Relaxed structures from a DFT study of Si on Al's site at the As core of the 30° Shockley partial in AlAs (F-43m)

They can include metastable forms and reference structures, such as a clean host or a free molecule. Learned potentials proposed many of the starting structures, and made any amorphous part.

The defect in the dipole's cell (Al287As288Si, net moment 1 μB), relaxed in r2SCAN:
576
Lattice="21.4726 -19.6914 0.9582 20.3661 19.6914 -0.876 0 0 16.0645" pbc="T T T"
As 12.514 9.416 -0.378
Al 14.851 10.229 -0.255
Al 28.773 10.235 -0.311
As 17.221 6.145 -0.207
As 24.187 6.132 -0.176
Al 26.5 6.944 -0.231
Al 19.545 6.956 -0.174
As 19.523 9.418 -0.186
As 26.468 9.404 -0.233
Al 21.845 10.233 -0.181
As 14.88 12.694 -0.228
Al 17.212 13.511 -0.152
Al 24.182 13.489 -0.176
Al 24.257 3.673 -0.121
As 21.855 12.704 -0.144
As 17.281 15.97 -0.062
As 24.247 15.991 -0.099
Al 15.196 0.409 0.033
Al 22.068 0.398 0.025
Al 19.61 16.81 -0.038
As 12.934 -0.434 0.091
Al 26.908 -2.863 0.221
Al 12.993 -2.891 0.267
As 29.343 -6.954 0.382
As 31.693 -3.599 0.369
Al 10.751 -6.265 0.468
Al 31.672 -6.083 0.473
As 10.75 -3.853 0.474
As 8.413 -7.01 0.6
Si 6.13 -2.886 0.732
Al 34.047 -2.819 0.827
As 6.202 -0.482 0.869
Al 3.932 0.403 0.955
As 41.269 -0.421 1.07
Al 38.969 0.414 1.133
As 34.208 -0.375 1.228
As 4.254 2.851 1.208
Al 6.606 3.673 1.285
As 6.657 6.137 1.375
Al 34.543 3.75 1.478
As 34.585 6.199 1.513
Al 9.005 6.928 1.55
As 32.235 3.024 1.635
Al 11.347 10.264 1.607
As 11.434 2.814 1.665
As 13.706 6.136 1.706
Al 29.954 7.01 1.66
As 29.939 9.459 1.68
Al 13.756 3.674 1.78
Al 27.724 3.681 1.827
As 20.708 6.133 1.841
As 27.663 6.144 1.771
Al 23.024 6.945 1.832
Al 16.038 6.953 1.787
As 16.025 9.415 1.765
As 22.993 9.405 1.824
Al 18.353 10.23 1.82
Al 25.308 10.208 1.785
As 25.297 12.67 1.826
As 30.08 -0.43 1.918
As 18.457 2.862 1.887
As 25.42 2.858 1.892
Al 20.775 3.675 1.9
As 18.372 12.692 1.856
Al 20.694 13.511 1.877
As 9.54 -0.581 1.967
As 23.256 -0.423 2.034
Al 18.602 0.407 2.044
Al 25.562 0.4 2.001
As 20.764 15.972 1.95
Al 23.077 16.828 1.962
As 16.299 -0.413 2.085
Al 11.726 0.388 2.06
As 18.757 -16.816 2.21
Al 21.071 -15.984 2.172
As 21.143 -13.525 2.248
Al 21.139 -6.149 2.248
As 21.079 -3.693 2.176
Al 16.428 -2.869 2.202
Al 23.396 -2.878 2.18
Al 16.526 -12.688 2.309
Al 23.467 -12.709 2.257
As 16.531 -10.233 2.331
As 23.493 -10.249 2.282
Al 18.845 -9.42 2.285
Al 25.821 -9.434 2.325
As 18.822 -6.963 2.265
As 25.813 -6.973 2.295
Al 14.18 -6.154 2.344
As 14.126 -3.697 2.292
As 28.099 -3.691 2.269
Al 30.422 -2.832 2.305
Al 32.21 0.671 2.303
Al 28.141 -6.149 2.365
Al 9.574 -2.936 2.425
As 30.497 -10.282 2.466
Al 11.896 -9.446 2.462
As 11.88 -6.998 2.491
As 32.842 -6.947 2.512
Al 7.232 -6.217 2.602
As 7.235 -3.734 2.642
Al 35.185 -6.159 2.728
As 35.243 -3.697 2.816
Al 37.596 -2.885 2.912
Al 7.539 0.381 2.885
As 2.841 -0.411 2.982
Al 0.542 0.425 3.032
As 37.814 -0.43 3.118
Al 35.512 0.374 3.218
As 7.799 2.823 3.29
As 35.663 2.856 3.446
Al 33.432 6.998 3.541
Al 10.179 3.584 3.603
As 10.179 6.072 3.59
As 12.514 9.415 3.639
Al 31.142 3.826 3.677
As 31.101 6.261 3.665
Al 12.509 6.937 3.691
Al 28.775 10.256 3.697
As 14.944 2.853 3.826
As 28.888 2.859 3.824
As 17.211 6.132 3.81
As 24.192 6.135 3.837
Al 19.537 6.946 3.843
Al 26.503 6.956 3.783
As 19.514 9.407 3.83
As 26.471 9.415 3.783
Al 14.848 10.233 3.762
Al 21.835 10.221 3.838
As 14.872 12.7 3.79
As 21.948 2.857 3.916
Al 17.273 3.673 3.878
Al 24.256 3.675 3.892
As 21.843 12.684 3.874
Al 17.205 13.512 3.866
Al 24.157 13.501 3.851
As 24.206 15.965 3.932
As 19.794 -0.42 4.045
As 26.689 -0.423 4.043
Al 22.093 0.4 4.029
Al 28.993 0.38 3.963
As 17.269 15.972 3.959
Al 19.6 16.807 3.978
Al 15.095 0.402 4.072
As 22.222 -16.809 4.173
Al 17.598 -15.993 4.233
Al 24.558 -15.995 4.178
As 17.603 -3.696 4.205
As 24.576 -3.699 4.21
Al 19.91 -2.875 4.174
Al 26.898 -2.871 4.244
As 12.772 -0.427 4.172
As 17.667 -13.529 4.301
As 24.63 -13.533 4.263
Al 19.982 -12.705 4.264
Al 26.964 -12.713 4.331
As 20.001 -10.244 4.29
As 26.997 -10.247 4.346
Al 15.375 -9.425 4.35
Al 22.323 -9.429 4.286
As 15.352 -6.972 4.336
As 22.307 -6.969 4.264
Al 17.661 -6.151 4.274
Al 24.632 -6.157 4.289
Al 12.945 -2.879 4.29
As 13.068 -10.251 4.44
Al 29.333 -9.427 4.449
As 29.347 -6.95 4.397
As 31.707 -3.59 4.38
Al 10.701 -6.158 4.493
Al 31.676 -6.079 4.486
As 10.633 -3.687 4.505
As 8.391 -6.974 4.607
Al 6.139 -2.876 4.744
Al 34.084 -2.85 4.829
As 6.359 -0.424 4.887
Al 32.279 0.67 4.892
Al 4.051 0.431 4.979
As 41.213 -0.421 5.097
Al 38.914 0.414 5.167
As 4.255 2.881 5.227
As 34.417 -0.442 5.261
Al 6.609 3.683 5.287
As 6.661 6.145 5.385
Al 34.566 3.755 5.478
As 34.593 6.202 5.53
Al 9.005 6.936 5.561
Al 11.348 10.268 5.622
As 11.393 2.786 5.698
As 32.277 3.002 5.657
As 13.694 6.118 5.725
Al 29.946 7.023 5.687
As 29.932 9.47 5.696
Al 13.738 3.65 5.802
Al 27.714 3.685 5.816
As 27.658 6.147 5.783
Al 16.029 6.942 5.803
Al 23.026 6.943 5.846
As 16.018 9.405 5.779
As 22.992 9.401 5.84
Al 18.347 10.222 5.835
Al 25.305 10.21 5.803
As 25.294 12.667 5.842
As 18.465 2.86 5.9
As 25.413 2.858 5.904
Al 20.781 3.674 5.915
As 20.709 6.131 5.856
As 18.365 12.683 5.87
Al 20.685 13.507 5.89
As 16.338 -0.424 6.049
As 30.275 -0.364 5.961
Al 18.63 0.406 6.033
Al 25.53 0.4 6.031
As 20.741 15.968 5.971
Al 23.053 16.814 5.955
As 23.234 -0.427 6.06
As 18.744 -16.815 6.227
Al 21.061 -15.983 6.19
As 21.076 -3.695 6.197
Al 16.435 -2.879 6.202
Al 23.393 -2.88 6.199
Al 11.655 0.38 6.237
As 21.139 -13.523 6.264
Al 16.532 -12.686 6.324
Al 23.464 -12.704 6.271
As 23.494 -10.243 6.297
Al 18.846 -9.42 6.303
Al 25.823 -9.426 6.343
As 18.822 -6.964 6.285
As 25.822 -6.963 6.311
Al 14.186 -6.171 6.346
Al 21.138 -6.151 6.266
As 14.134 -3.717 6.274
As 28.124 -3.669 6.282
Al 30.453 -2.794 6.318
As 16.532 -10.231 6.351
As 11.885 -7.017 6.448
Al 28.152 -6.134 6.38
As 30.498 -10.277 6.481
Al 11.896 -9.46 6.451
As 32.839 -6.944 6.529
Al 7.233 -6.214 6.648
Al 9.54 -3.009 6.629
As 7.231 -3.768 6.721
Al 35.181 -6.157 6.753
As 35.23 -3.695 6.856
Al 37.581 -2.877 6.937
As 2.842 -0.413 6.945
Al 0.551 0.425 7.016
Al 7.36 0.44 6.993
As 9.537 -0.605 7.247
As 37.763 -0.419 7.174
Al 35.462 0.435 7.304
As 7.777 2.86 7.316
As 35.661 2.894 7.474
Al 10.169 3.607 7.633
As 10.173 6.087 7.607
Al 33.427 7 7.556
Al 31.118 3.765 7.668
As 31.108 6.218 7.67
Al 12.508 6.942 7.707
As 12.513 9.419 7.654
Al 28.768 10.241 7.723
As 14.967 2.857 7.837
As 28.853 2.884 7.83
As 17.217 6.14 7.824
Al 26.499 6.944 7.801
As 19.514 9.408 7.846
As 26.466 9.402 7.8
Al 14.85 10.229 7.777
As 14.876 12.692 7.804
Al 29.027 0.434 7.913
As 21.948 2.854 7.935
Al 17.287 3.684 7.889
Al 24.258 3.673 7.911
As 24.187 6.131 7.856
Al 19.542 6.949 7.858
Al 21.833 10.221 7.852
As 21.834 12.681 7.889
Al 17.207 13.509 7.88
Al 24.146 13.499 7.86
As 24.174 15.958 7.939
As 26.727 -0.413 8.031
As 17.271 15.968 7.971
Al 19.599 16.807 7.996
As 12.992 -0.463 8.128
As 19.771 -0.419 8.07
Al 15.239 0.413 8.057
Al 22.076 0.397 8.056
As 22.221 -16.808 8.185
Al 24.551 -15.977 8.195
As 17.59 -3.693 8.223
As 24.584 -3.693 8.224
Al 19.901 -2.874 8.192
Al 17.604 -15.986 8.256
As 17.67 -13.523 8.32
As 24.627 -13.52 8.278
Al 19.984 -12.702 8.282
Al 26.965 -12.716 8.347
As 20.005 -10.242 8.307
Al 22.326 -9.426 8.303
As 22.312 -6.967 8.28
Al 17.653 -6.15 8.292
Al 24.637 -6.152 8.304
Al 13.014 -2.924 8.303
Al 26.908 -2.863 8.253
As 26.997 -10.249 8.363
Al 15.365 -9.426 8.368
As 15.341 -6.97 8.356
As 29.343 -6.951 8.414
As 31.695 -3.597 8.401
As 13.051 -10.239 8.458
Al 29.332 -9.427 8.465
Al 10.746 -6.307 8.497
Al 31.673 -6.081 8.505
As 10.774 -3.896 8.502
As 8.4 -7.007 8.633
Al 6.105 -2.893 8.758
Al 34.05 -2.819 8.86
As 6.146 -0.425 8.913
Al 3.906 0.449 9.003
As 41.257 -0.422 9.104
Al 38.962 0.414 9.165
As 4.234 2.891 9.246
As 34.21 -0.375 9.26
Al 6.599 3.685 9.32
As 6.655 6.146 9.411
Al 34.544 3.75 9.511
As 34.585 6.199 9.547
Al 9.002 6.938 9.584
Al 11.348 10.268 9.64
As 11.443 2.821 9.69
As 32.235 3.024 9.667
As 13.708 6.14 9.737
Al 29.952 7.015 9.694
As 29.934 9.464 9.717
As 9.602 -0.614 9.796
Al 13.768 3.679 9.811
As 27.663 6.143 9.803
Al 16.04 6.954 9.82
As 16.023 9.415 9.798
Al 25.308 10.216 9.815
As 25.302 12.674 9.848
As 18.462 2.862 9.918
As 25.42 2.858 9.925
Al 20.779 3.675 9.932
Al 27.723 3.681 9.86
As 20.709 6.133 9.873
Al 23.026 6.945 9.864
As 22.994 9.404 9.855
Al 18.35 10.228 9.852
As 18.364 12.689 9.89
Al 20.685 13.508 9.905
As 30.08 -0.43 9.951
Al 25.562 0.4 10.035
As 20.737 15.969 9.994
Al 23.05 16.81 9.965
As 16.325 -0.418 10.11
As 23.257 -0.423 10.069
Al 11.799 0.404 10.059
Al 18.621 0.408 10.074
As 18.753 -16.815 10.243
Al 21.066 -15.982 10.206
As 21.079 -3.693 10.209
Al 16.439 -2.874 10.233
Al 23.397 -2.878 10.213
As 21.141 -13.523 10.282
Al 16.526 -12.689 10.341
Al 23.464 -12.703 10.291
As 23.491 -10.244 10.316
Al 18.845 -9.421 10.318
As 18.823 -6.964 10.299
As 25.813 -6.972 10.329
Al 21.14 -6.15 10.281
As 14.141 -3.712 10.328
As 28.099 -3.69 10.302
Al 30.422 -2.831 10.338
Al 32.21 0.671 10.335
As 16.531 -10.234 10.365
Al 25.82 -9.432 10.361
Al 14.185 -6.169 10.376
Al 28.142 -6.148 10.398
Al 9.572 -3.013 10.435
As 30.497 -10.275 10.498
Al 11.897 -9.459 10.495
As 11.886 -7.016 10.521
As 32.842 -6.944 10.545
Al 7.24 -6.197 10.655
As 7.255 -3.747 10.73
Al 35.185 -6.158 10.761
Al 7.509 0.41 10.796
As 35.243 -3.697 10.851
Al 37.597 -2.885 10.949
As 2.814 -0.42 11.005
Al 0.53 0.425 11.065
As 37.812 -0.43 11.153
Al 35.511 0.374 11.252
As 7.825 2.822 11.311
As 35.662 2.856 11.48
Al 10.2 3.598 11.637
As 10.184 6.082 11.617
Al 33.432 6.998 11.576
Al 31.142 3.826 11.708
As 31.101 6.261 11.696
Al 12.514 6.944 11.723
As 12.516 9.42 11.671
Al 28.775 10.26 11.742
As 17.216 6.136 11.842
Al 26.503 6.956 11.815
As 26.472 9.416 11.813
Al 14.85 10.236 11.795
As 14.872 12.702 11.824
As 14.953 2.86 11.857
As 21.948 2.858 11.95
As 28.888 2.859 11.857
Al 17.281 3.678 11.909
Al 24.256 3.676 11.925
As 24.192 6.136 11.87
Al 19.541 6.949 11.875
As 19.517 9.409 11.861
Al 21.837 10.223 11.866
As 21.846 12.686 11.901
Al 17.206 13.513 11.901
Al 24.16 13.504 11.866
As 24.212 15.968 11.94
Al 28.992 0.38 11.996
As 17.269 15.973 12.001
Al 19.601 16.807 12.021
As 19.793 -0.418 12.084
As 26.689 -0.423 12.077
Al 15.119 0.409 12.083
Al 22.092 0.401 12.065
As 22.216 -16.807 12.207
Al 24.546 -15.977 12.215
As 17.605 -3.694 12.242
As 24.575 -3.698 12.244
Al 19.912 -2.874 12.208
As 12.808 -0.432 12.156
Al 17.596 -15.993 12.267
As 17.667 -13.528 12.335
As 24.626 -13.519 12.301
Al 19.982 -12.704 12.298
As 20.001 -10.243 12.324
Al 22.322 -9.428 12.322
As 22.307 -6.969 12.299
Al 17.662 -6.15 12.308
Al 24.632 -6.156 12.323
Al 12.958 -2.886 12.32
Al 26.898 -2.87 12.277
Al 26.964 -12.714 12.37
As 26.998 -10.247 12.382
Al 15.375 -9.426 12.385
As 15.353 -6.972 12.373
As 29.347 -6.949 12.43
As 31.707 -3.589 12.414
As 13.069 -10.25 12.478
Al 29.333 -9.426 12.484
Al 10.706 -6.164 12.514
Al 31.676 -6.078 12.519
As 10.65 -3.696 12.52
As 8.392 -6.969 12.659
Al 6.145 -2.865 12.769
As 6.375 -0.414 12.849
Al 34.084 -2.85 12.863
Al 32.279 0.669 12.924
Al 4.06 0.428 12.966
As 41.209 -0.421 13.135
Al 38.911 0.414 13.203
As 4.26 2.877 13.246
As 34.417 -0.443 13.295
Al 6.619 3.659 13.322
As 6.667 6.128 13.416
Al 34.566 3.755 13.511
As 34.593 6.203 13.565
Al 9.008 6.93 13.596
As 11.417 2.813 13.718
As 32.278 3.001 13.688
Al 29.949 7.019 13.72
As 29.937 9.465 13.731
Al 11.348 10.267 13.655
Al 13.75 3.667 13.835
Al 27.714 3.685 13.849
As 13.704 6.132 13.757
As 27.659 6.148 13.816
Al 16.037 6.952 13.836
As 16.025 9.414 13.812
Al 25.309 10.206 13.832
As 18.464 2.863 13.935
As 25.412 2.859 13.937
Al 20.78 3.675 13.948
As 20.711 6.134 13.889
Al 23.027 6.945 13.879
As 22.993 9.405 13.871
Al 18.354 10.228 13.867
As 18.375 12.69 13.903
As 25.296 12.667 13.863
Al 20.697 13.512 13.917
As 30.276 -0.364 13.993
As 20.772 15.972 14.013
Al 23.085 16.831 13.952
As 16.32 -0.416 14.087
As 23.232 -0.426 14.096
Al 18.618 0.408 14.069
Al 25.529 0.4 14.065
Al 21.06 -15.983 14.224
As 21.075 -3.693 14.232
Al 16.433 -2.872 14.236
Al 23.392 -2.879 14.233
Al 11.665 0.395 14.174
As 18.742 -16.815 14.261
As 21.138 -13.523 14.299
Al 23.463 -12.705 14.311
As 23.494 -10.244 14.333
Al 18.846 -9.418 14.337
As 18.821 -6.962 14.32
As 25.822 -6.964 14.344
Al 21.138 -6.15 14.301
As 14.134 -3.706 14.315
As 28.124 -3.669 14.315
Al 16.532 -12.685 14.358
As 16.532 -10.23 14.386
Al 25.823 -9.427 14.378
Al 14.185 -6.161 14.381
Al 28.152 -6.134 14.413
Al 30.452 -2.795 14.35
As 30.499 -10.282 14.513
Al 11.897 -9.449 14.487
As 11.883 -7.003 14.485
As 32.839 -6.945 14.562
Al 9.566 -2.951 14.629
Al 7.228 -6.213 14.703
Al 35.181 -6.157 14.787
As 7.215 -3.731 14.812
As 35.229 -3.695 14.891
Al 37.58 -2.877 14.973
As 9.601 -0.578 14.964
As 2.86 -0.406 14.954
Al 0.559 0.426 15.044
Al 7.433 0.393 14.952
As 37.762 -0.419 15.21
Al 35.461 0.435 15.339
As 7.778 2.822 15.353
As 35.662 2.893 15.507
As 10.174 6.072 15.638
Al 33.426 7.004 15.589
Al 10.172 3.584 15.665
Al 31.12 3.763 15.7
As 31.11 6.215 15.702
Al 12.506 6.939 15.739
Al 29.028 0.434 15.945
As 14.964 2.86 15.872
As 28.853 2.884 15.863
Al 17.283 3.686 15.923
As 21.946 2.855 15.969
As 19.761 -0.416 16.106
As 26.727 -0.413 16.063
As 22.228 -16.81 16.215
Al 24.565 -15.996 16.224
Al 19.897 -2.872 16.225
Al 17.604 -15.986 16.289
As 24.633 -13.535 16.313
Al 19.984 -12.702 16.315
As 20.005 -10.242 16.34
Al 22.326 -9.426 16.337
As 22.312 -6.967 16.313
Al 24.636 -6.151 16.337
Al 17.65 -6.145 16.325
As 17.586 -3.688 16.259
As 24.584 -3.693 16.257
As 17.67 -13.523 16.353
Al 26.97 -12.726 16.376
As 26.999 -10.257 16.394
Al 15.365 -9.42 16.401
As 15.338 -6.963 16.391
As 13.051 -10.232 16.492
Al 29.332 -9.432 16.498
